DFT results

Compound  Symmetry  Case  Functional  Remark  Result  measured
Sc3As2Se  C2/m  C2/m order  HSE  -  theoretical band gap 0.00 eV  -
HgZn3STe3  R3m  -0.75% biaxial strain in the (0001) plane  r²SCAN  -  lattice parameter a 4.245 Å; lattice parameter c 42.40 Å; mass density 6.111 g cm⁻³; mean nearest-neighbor separation 2.555 Å; shortest Zn nearest-neighbour distance 2.323 Å; largest Zn–ligand distance in the first coordination shell 2.631 Å  -
K₂FeSe₂O₆  R-3m, rhombohedral  -  MACE-MPA-0 (machine-learned potential)  without LO-TO splitting  highest-frequency Γ mode without LO–TO splitting 762 1/cm  -
HgMg2S2Se  P3m1  -  LDA  -  cell volume per atom 23.9 Å³ per atom  -
magnesium silver indium telluride MgAgInTe₃  Cm, monoclinic  -  r²SCAN  -  E_f -0.59 eV atom⁻¹  -
Co2NiPtAl4  Pmm2  -  MACE-MPA-0 (machine-learned potential)  -  E_f -0.68 eV atom⁻¹  -
Pb₃Zn₃Se₅Te  P3m1, trigonal  -  GGA-PBEsol  -  cell volume per atom 30.1 Å³ per atom  -
rock-salt MgS  Fm-3m  -  RPA@r2SCAN  -  E_f -1.83 eV atom⁻¹  formation enthalpy -346 kJ/mol (298.15 K)
B2 CoFe  Pm-3m  +4.5% biaxial strain in the (110) plane  HSEsol  -  density of states within about 0.2 eV of the Fermi energy 0.152 states/eV per atom; degree of spin polarisation around E_F 53.17 %; highest spin magnetic moment among all atomic sites 3.323 Bohr magnetons  unstrained CoFe (Pm-3m): ordered moment 2.9 μB (for Fe)
strontium iron rhodium arsenide SrFeRhAs₂  F222, orthorhombic  F222 site ordering  GGA-PBEsol  doubtful: it relaxed to a cell whose proportions differ from the given one's by over 8%  E_f -0.72 eV atom⁻¹  -
ZnAl2O4  Cmcm  -  rSCAN  doubtful: it includes the strain energy of another functional's geometry  E_f -2.72 eV atom⁻¹  ZnAl2O4 (gahnite, Fd-3m): formation enthalpy -493.6 kcal/mol (298 K)
thallium bismuth oxide Tl₂BiO₅  C2/c, monoclinic  uniaxially strained by -2.25% along [100], zero transverse strain  r²SCAN  -  mean nearest-neighbor separation 2.175 Å; shortest O nearest-neighbour distance 2.143 Å; largest O–ligand distance in the first coordination shell 2.538 Å  -
InYO2  Cccm  -  GGA-PBEsol  -  cell volume per atom 14.4 Å³ per atom  -
intermetallic Rb₃KZn₂Pb₂  Pm, monoclinic  -0.75% biaxial strain parallel to (001)  CAM-B3LYP  -  theoretical lowest direct bandgap 2.929 eV  -
Ti3Co2RuSi3  Amm2  -  BLYP  -  cell volume per atom 13.9 Å³ per atom  -
ZrTi2V6  C2/m  at 5 GPa  GGA-PBEsol  -  cell volume per atom 14.2 Å³ per atom  -
lanthanum cobalt germanide LaCo₂Ge₂  I4/mmm, tetragonal  -  PBEsol+U  -  density of states within about 0.2 eV of the Fermi energy 0.888 states/eV per atom  -
Ge₈SiC₇  P3m1, trigonal  +0.8% biaxial strain parallel to (0001)  rev-vdW-DF2  -  cell volume per atom 14.0 Å³ per atom  -
intermetallic MnPtCoSn  F-43m, cubic  -  r²SCAN  -  net magnetic moment μ 1.50 μB per atom  -
Ni2In-type barium fluoride  -  16 GPa  WC  -  directionally averaged hole effective mass (harmonic mean) 1.880 m_0; 50th-percentile optical transition energy 13.05 eV  -
SnPtS₂Te₂  P2/m, monoclinic  -1.2% biaxial strain parallel to (001)  rev-vdW-DF2  -  density of states within about 0.2 eV of the Fermi energy 0.244 states/eV per atom; E_strain 1.818 meV per atom; direction-averaged in-plane stress σ_ip (positive for tension) -0.909 GPa  -
intermetallic Fe₅Co₅PtNi  Imm2, orthorhombic  +1% biaxial strain parallel to (001)  r²SCAN  -  density of states within about 0.4 eV of the Fermi energy 0.468 states/eV per atom; degree of spin polarisation around E_F -47.21 %; highest spin magnetic moment among all atomic sites 3.154 Bohr magnetons  -
VGe₂ (vanadium digermanide)  P6₂22, hexagonal  -2% biaxial strain parallel to (0001)  MACE-MPA-0 (machine-learned potential)  -  E_strain 11.63 meV per atom; direction-averaged in-plane stress σ_ip (positive for tension) -6.726 GPa  -
cesium yttrium cadmium chloride CsYCdCl₆  P312, trigonal  -  LMBJ  -  theoretical band gap 6.00 eV  -
ordered ZnSe₀.₈Te₀.₂  R3m, rhombohedral  -  Stillinger-Weber (force field)  -  elastic stiffness c44 24.49 GPa; polycrystalline Poisson's ratio ν (Hill average) 0.315; longitudinal wave velocity of the polycrystalline aggregate 4.674 km/s; transverse acoustic velocity v_T in polycrystalline form 2.429 km/s; θ_D^el 280.5 K  -
C₁₂H₈N₂O₄  P-1, triclinic  -  HSE06+D3(BJ)  -  theoretical lowest direct bandgap 3.576 eV  -
chromium platinum gold phosphide CrPt₄AuP  P4/mmm, tetragonal  -  LDA (VWN)  -  net magnetic moment μ 0.53 μB per atom  -
rhombohedral barium bismuthate  -  [0001]–[11-20] shear strain: +3.6%  HSE  doubtful: the cells may differ in a second way, such as a distortion that only some of them made, so their differences needn't come from the stated change  theoretical lowest direct bandgap 1.992 eV; E_strain 2.015 meV per atom  -
BaBiSbB₂O₇  R3, rhombohedral  -  HSE  -  cell volume per atom 14.2 Å³ per atom  -
intermetallic Ti₃MnPt₁₂  Im-3m, cubic  -  MACE-MPA-0 (machine-learned potential)  without LO-TO splitting  highest-frequency Γ mode without LO–TO splitting 219 1/cm  -
Ba3GeO5  P-43m  -  DD-RSH-CAM  -  theoretical band gap 5.19 eV  -
ZrTiFe2Ir2Al2  P-4m2  -  HSE12  -  theoretical lowest direct bandgap 2.170 eV  -